Calculated properties

We ran r²SCAN+rVV10 on an M-phase (P21/c) HfO2 (-111) film with 5 layers of metal ions and vacuum on both sides (with 4 × (O replaced by 2 F) on each face per 44 Å² cell) (remark: not checked against measurements; the k-mesh can miss a band edge) and found that its E_vac − E_CBM(bulk) averaged over both faces is 5.41 eV.

When a free-standing (011) film of 8 cation layers cut from polar orthorhombic (Pca21) ZrO2 (polar axis c, with 1 × (O replaced by N on the positive face and H⁺ added on the negative face) per 38 Å² cell) is calculated with one-shot HSE06 on r²SCAN+rVV10 orbitals and geometries (remark: not checked against measurements; sensitive to the arrangement of H; the k-mesh can miss a band edge), the EA (bulk band edge, positive polar face) is 1.44 eV and the electron affinity χ of the negatively poled surface, referenced to the bulk conduction band minimum is 1.23 eV.

When a free-standing (111) film of 5 cation layers cut from polar orthorhombic (Pca21) Hf0.5Zr0.5O2 (polar axis c, Hf and Zr in alternate planes, at +3% biaxial strain, with 1 × (OH⁻ added on the positive face and H⁺ added on the negative face) per 48 Å² cell) is calculated with r²SCAN+rVV10 (remark: not checked against measurements; sensitive to the arrangement of H; the k-mesh can miss a band edge), the EA (bulk band edge, positive polar face) is 2.66 eV and the electron affinity χ of the negatively poled surface, referenced to the bulk conduction band minimum is 1.73 eV.